{"formula": "diamond cubic Si", "sg": "Fd-3m", "case": "Mg on Si's site, charge 0, spin 1, about C3v symmetry, nucleus: Si with 4 Si at 2.34 to 2.36 Å, 3.69 Å from the atom with the most spin, mean of 3 alike", "xc": "r2SCAN on HSE06 geometries", "net spin on the atom (in its Voronoi cell) [electrons]": 0.026}